| compound | case | method | remark | Rice-Wang change in the work of separation per solute atom (negative if embrittling) (solute at its most stable site on either fracture surface) [eV] |
|---|---|---|---|---|
| Mo Σ5 (001) twist GB (bcc) with Ni | 1 solute atom per 0.99 nm² | RPBE | only its sign in r2SCAN was checked against measurements | -0.47 |